Calculations on the gas-phase ligand exchange Pt(MeCp)(CH3)3 + AlH3 → PtH(MeCp)(CH3)2 + AlH2(CH3) with PBE0-D3(BJ)//ωB97X-D3(BJ) (remark: not checked against measurements) yield a ΔrH(298 K) of -59.9 kJ mol⁻¹.
Calculations on decomposition of adsorbed Ti(NH2)Br2 to adsorbed TiBr2 and adsorbed NH2 on N/Ti-terminated TiN(100) with optB88-vdW//rev-vdW-DF2 (remark: this method puts whole depositions too far uphill) yield a reaction energy E_rxn, non-interacting separate adsorbates of 1.15 eV.
Calculations on polar Pca2₁ orthorhombic ZrO2 (+3% biaxial strain in the (111) plane of the film) with r2SCAN+rVV10 yield a cell volume normalised by the number of cation sites of 35.05 Å^3, an average anion off-centering along the polar direction, relative to the fluorite sites of 0.239 Å and a half the trace of the in-plane stress tensor (tensile positive) of 8.2 GPa.
Calculations on hydroxylated α-Al2O3(0001) (15.3 bridging OH per nm²) with adsorbed MoF6 (intact molecule, surface coverage 0.73 nm^-2) with rev-vdW-DF2//r2SCAN+rVV10 (remark: not checked against measurements; a bond of the surface opens) yield an energy of adsorption, negative when adsorption is favorable of -0.63 eV.
Calculations on OOH* dissociation to O2* + H* at the (111) surface of rhodium with harmonic transition-state theory on RPBE//rev-vdW-DF2 (remark: the barrier may be far too high, as the path may not begin at the reactant's lowest pose; only an estimate, as no saddle converged) yield a base-10 logarithm of the per-site reverse rate constant in s⁻¹ at 300 °C and unit coverages of 6.2.
Calculations on an extra Cd atom in organosilicate glass (SiCOH) with CH2 as a quarter of its bridges (charge +2, Fermi level at mid-gap, mean over cells' lowest sites) with DD-PBE0 on r2SCAN geometries (remark: not checked against measurements; the glass is a bond-switching model) yield an E_sol (ref. free Cd atom) of 2.49 eV.
Calculations on the aqueous conversion of [Fe(C4H3O6)(H2O)3] (octahedral, sextet, ligand bound by 1 alcohol O and 2 carboxyl O, protonated at alcohol O) to [Fe(C4H4O6)(OH)(H2O)4] (octahedral, sextet, ligand bound by 1 carboxyl O, protonated at alcohol O ×2) (balanced by liquid water; ligand, in any protonation state: L-tartrate) with ωB97M-V/SMD//B3LYP-D4 with no outer waters (remark: not checked against measurements) yield a ΔG°(25 °C) of 30.3 kJ mol⁻¹.
Calculations on an adlayer of TiCp on Si-terminated C49-TiSi2(021) (axes a < c < b) (surface cell area 1.9 nm²) with rev-vdW-DF2 (remark: not checked against measurements) yield an average formation energy per adsorbate at a coverage of 3.7 nm⁻², relative to bulk Ti and gas-phase CH4 and H2 of 3.55 eV and an average formation energy per adsorbate at a coverage of 4.2 nm⁻², relative to bulk Ti and gas-phase CH4 and H2 of 3.76 eV.
With HSE06 at r2SCAN's lattice, we obtain for the Si_Ga–Si_As pair in zinc-blende GaAs (charge 0, C3v symmetry, local vibrational mode: the 2nd highest of 4, 2-fold degenerate) a harmonic frequency calculated in the 64-atom host supercell with one k-point of 399 1/cm.
With r2SCAN+rVV10, we obtain for F2 adsorbed on the clean Ru(0001) surface (coverage 0.99 per nm², reacted: split into 2 × F (on Ru), 1 F-F bond opened) a shortest interfacial F-Ru bond, adsorbate F to substrate Ru of 2.20 Å.
Calculations on the removal of one surface atom as HfCl4(g) on amorphous HfO2 surface with a starting OH density of 6.7 nm⁻², of which 5.0 nm⁻² has been replaced by chlorine (1.20 nm² surface cell) with RPBE//r2SCAN+rVV10 (remark: not checked against measurements; a rebuilt layer, which a real surface needn't reach; an upper bound; one patch of a glass that a learned potential made) yield a lowest removal energy found among the sites, with any ligands supplied by the surface of 3.20 eV.
Calculations on the etch step (*O)3SiH + HF(g) + NH3(g) → (*O)3SiF + H2(g) + NH3(g) (HF replacing H, with NH3 as the proton's relay) on α-cristobalite SiO2(101) with 4.9 Si-H per nm² (1.63 nm² surface cell) with r2SCAN+rVV10 yield a highest occupied level of the slab relative to the vacuum level before reaction of -8.13 eV, a vacuum-aligned LUMO level of the starting slab of -0.74 eV, a position of the slab's highest occupied electronic level after the step and loss of any gaseous product (vacuum level set to zero) of -8.30 eV and a bottom of the slab's unoccupied states relative to vacuum at the end of the step, with any evolved gas removed of -0.95 eV.
With r2SCAN+rVV10, we obtain for the reaction Si-CH3 + HCl → Si-Cl + CH4 of one molecule with one Si-CH3 bond in carbon-doped oxide (SiCOH) with one CH3 for every three Si (amorphous Si30C10O55H30 model) (in the product state for a single 1.84 Å bond selected for its low transition-state energy, attacked Si coordinated by 3 O and 1 C, leaving C by 3 H and 1 Si at 111°, 111° and 111° to that bond) (remark: the glass is a bond-switching model) a Bader charge on the attacked Si atom of 3.21 e and a QTAIM charge of the molecule's Cl atom of -0.77 e.
With ωB97M-V//PBE0-D3(BJ), we obtain for the gas-phase reaction Ta(NtBu)(NEtMe)3 + H2 → Ta(NtBu)H(NEtMe)2 + HNEtMe (remark: not checked against measurements) an enthalpy of activation, ΔH‡, at T = 298 K for a single step, with separated reactants as the zero of enthalpy of 104.9 kJ mol⁻¹, a Gibbs free energy of activation at 298 K and 1 bar (one step, relative to separated reactants) of 142 kJ mol⁻¹, a Gibbs free energy of activation at 500 K and 1 bar (one step, relative to separated reactants) of 168 kJ mol⁻¹ and a Gibbs free energy of activation at 700 K and 1 bar (one step, relative to separated reactants) of 195 kJ mol⁻¹.
Calculations on the Σ5 (430)/(100)[001] asymmetric tilt grain boundary in rock-salt MgO with r2SCAN (remark: not checked against measurements) yield a specific grain boundary energy of 1.814 J/m^2 and a boundary excess volume Vxs per unit area of 1.21 Å.
Calculations on one impact of a neutral 15 eV Ar atom on F-terminated Si(100)-(2×1) (one F per dimer atom) (incident along the normal, aimed at a point 0.1 Å from the highest Si atom, on a line that passes 0.59 Å from F 1.5 Å above the top and 0.10 Å from Si at the top, slab at 0 K, at the moment of the greatest force on the projectile) with r2SCAN (remark: not checked against measurements; one trajectory, not a mean) yield a system potential energy measured from that of the unperturbed target and the free projectile of 5.20 eV.
With HSE06, we obtain for an O_Sb center in AlSb in F-43m (q = -1, with off-site relaxation of the oxygen atom) an interatomic distance from O to each of its 2 nearest Al among the neighbours of O and of its original site of 1.88 Å, an O–Al bond-stretching force constant k (2 closest Al among the neighbours of O and of its original site) of 5.7 eV/Å², an O–Al distance for the 3rd nearest Al atom among the neighbors of O and of its initial site of 1.95 Å, a k_stretch(O–Al) for the 3rd closest Al to O among those adjacent to it or to its initial site of 2.8 eV/Å², a distance r(O–Al) to the 4th nearest Al (counting atoms neighbouring O or its site before relaxation) of 3.34 Å and an O–Al stretching force constant for the 4th nearest Al among the neighbors of O and of its initial site of 0.3 eV/Å².
With r2SCAN, we obtain for interstitial hydrogen near the interface between amorphous Al2O3 and the underlying amorphous InGaZnO4 (0.4 Å inside a-InGaZnO4 from interface 2, coordinated by 1 O (q = +1) or 1 In (q = -1), EF = EV of a-InGaZnO4, H2 molecule reference) (remark: one site in one model; not checked against measurements) a formation energy of the defect with charge q = +1 of -2.44 eV.
Calculations on the reaction AlEt3 → AlEt2* + Et* (AlEt3 = triethylaluminium) at a full inhibitor layer of butanethiol (bound by BuSH → C4H9S* + ½ H2; 5.9 per nm²) on clean Mo(110) surface (1.54 nm² supercell) with rev-vdW-DF2//r2SCAN+rVV10 (remark: not checked against measurements; the inhibitors move aside, over an unknown barrier) yield a reaction energy with the products still adsorbed, referenced to the separated reactants of 2.14 eV.
With r2SCAN-D4//ωB97X-D3(BJ), we obtain for the gas-phase ion-pair formation e⁻ + AsO(OH) → As(OH)⁺ + O⁻ + e⁻ (remark: not checked against measurements) an Eth (thermochemical, 0 K) of 12.65 eV.
Calculations on the reaction P-O + H2O → P-OH + H-O of one molecule with one P-O bond in Si32P4O74 model of phosphosilicate glass with one phosphorus atom per eight silicon atoms (initial state with the molecule next to one representative site: d(P–O) = 1.59 Å, ∠P–O–P = 133°, attacked P neighbors 4 O, leaving O neighbors 2 P) with r2SCAN+rVV10 (remark: the glass is a bond-switching model) yield a Bader charge on the attacked P atom of 3.79 e, a net Bader charge on the departing O of -1.57 e, a QTAIM charge of the molecule's O atom of -1.27 e and an AIM charge on the hydrogen atom being transferred of 0.61 e.
With ωB97M-V//PBE0-D3(BJ), we obtain for the gas-phase reaction IrCp(chd) + NH3 → Ir(NH2)(chd) + CpH (chd: 1,3-cyclohexadiene) (remark: not checked against measurements; the saddle lies below the separated products; the barrier from the reactants' complex may be much higher) an enthalpy of activation, ΔH‡, at T = 298 K for a single step, with separated reactants as the zero of enthalpy of 175.6 kJ mol⁻¹, a Gibbs free energy of activation at 298 K and 1 bar (one step, relative to separated reactants) of 221 kJ mol⁻¹, a Gibbs free energy of activation at 500 K and 1 bar (one step, relative to separated reactants) of 252 kJ mol⁻¹ and a Gibbs free energy of activation at 700 K and 1 bar (one step, relative to separated reactants) of 283 kJ mol⁻¹.
With HSE06 on r2SCAN geometries, we obtain for an In atom (bonded to 6 O; to 5 O without the defect; 3.08 Å from the defect) at an O vacancy (charge +2; the missing O was bonded to 1 In and 2 Ga; nearest metals Ga at 2.3 Å, In at 2.5 Å, Ga at 2.6 Å, In at 3.1 Å and In at 3.6 Å) in amorphous In-Ga-Zn oxide (In:Ga:Zn = 2:1:1) (remark: such values missed their lab check, which had only other elements; a learned potential made the glass) a ¹¹⁵In quadrupolar coupling constant C_Q of 260 MHz.
Calculations on the reaction C=C + H2O → C(OH)-CH of one molecule with one C=C bond in amorphous hydrogenated carbon (a-C:H) containing 36 at.% hydrogen (C96H54 model) (at one 1.33 Å bond picked as typical, with the attacked C bonded to 3 C, and the double bond's other C to 3 C at angles of 108° and 125° to the bond) with r2SCAN+rVV10 (remark: this method missed its lab check on reaction energies; the glass is a bond-switching model) yield a Gibbs free energy of reaction at 25 °C with each gas at 1 bar of 1.17 eV, a Gibbs free energy of reaction at 400 °C with each gas at 1 bar of 1.83 eV and a Gibbs free energy of reaction at 900 °C with each gas at 1 bar of 2.69 eV.